First-principles data

r2SCAN+rVV10 gives monolayer MoTe2 stacked on monolayer ZrNCl a binding energy of 14.03 meV/Å², a spacing of 3.637 Å and an interface dipole of 0.094 eV. r2SCAN predicts that Sr5Si3 on top of β-Ga2O3(100) has an interface energy of -2.34 J/m².